Calculated properties

Compound  Space group  Functional  Magnetic moment [Bohr magnetons per atom]
Li2CaLa2Ta2SiO12  I41/acd  DFT-r2SCAN  0.0
SnTe₃  R3̄m  DFT-r2SCAN  0.0
Co₃Ir₂  C2/m  DFT-r2SCAN  1.4
Si₄₁C₃₉  Cm  DFT-r2SCAN  0.0
CaTa2O4  Pbcm  HSEsol  0.0
Sc2GeN  P63/mmc  DFT-r2SCAN  0.0
CuZn32Se32  R3m  DFT-r2SCAN  0.0
CuCo₂InS₄  I4̄2m  DFT-r2SCAN  0.0
Sr₇Cu₂₄PdO₃₂  Cmm2  r2SCAN+U  0.0
BeHgSi₂As₄  I4̄  DFT-HSE06  0.0
La₈Mg₄Ga₂Ge₂O₂₃  P1  r2SCAN+U  0.0
BaAl₂As₂  P6₃/mmc  r2SCAN+rVV10  0.0
Lu₃Cu₃Sb₄  I4̄3d  DFT-r2SCAN  0.0
MgCoAlO₄  P4₁22  DFT-r2SCAN  0.0
NiPd₄  I4/mmm  DFT-r2SCAN  0.4
SrLaMgTaO₆  P2₁  DFT-r2SCAN  0.0